Compound & Symmetry & System & Method & Remark & Result & lab value \\
\hline
monoclinic Pd$_6$Au$_5$In & P2/m, #10 & - & DFT-PBEsol & - & average of the 12 shortest interatomic distances from the In site 2.831 angstrom & - \\
monoclinic SnZnSeTe & Cc, #9 & - & DFT-r2SCAN & doubtful: it relaxed to a cell whose proportions differ from the given one's by over 8% & formation energy from the elements -0.4 eV/atom & - \\
FeAlSn & I4mm & +2.25% biaxial strain in the (001) plane & LAK & doubtful: the cells may be in different spin or electronic states, so their differences needn't come from the stated change & energy difference ΔE with respect to the unstrained lattice -5.459 meV per atom & - \\
VO & R-3m & started as R-3m & DFT-r2SCAN & - & electronic DOS in a window of about ±0.4 eV centered on the Fermi energy 0.643 states/eV per atom & - \\
cubic TbPtSb & F$\bar{4}$3m, #216 & - & DFT-PBEsol & - & lattice parameter along the a axis 6.542 angstrom; crystal density 11.29 g/cc; ⟨d$_{NN}$⟩ 2.833 angstrom & - \\
R-Nb$_2$O$_5$ & - & -1.5% equibiaxial strain in (100) & DFT-PBEsol & - & effective mass of electrons 0.52 m₀ & unstrained Nb2O5 (phase not stated): electron mass = 3 m_e (density-of-states) \\
Pt2NiCoAl6 & P3m1 & - & DFT-PBEsol & - & average volume per atom 15 Å³ per atom & - \\
rhombohedral HfNb$_3$O$_8$ & R$\bar{3}$m, #166 & +2% (0001) biaxial strain, out-of-plane dimension fixed & DFT-PBEsol & - & electronic DOS in a window of about ±0.4 eV centered on the Fermi energy 0.652 states/eV per atom; energy difference ΔE with respect to the unstrained lattice 15.24 meV per atom; average in-plane stress (σ$_{xx}$ + σ$_{yy}$)/2 (tensile > 0) 11.40 GPa & - \\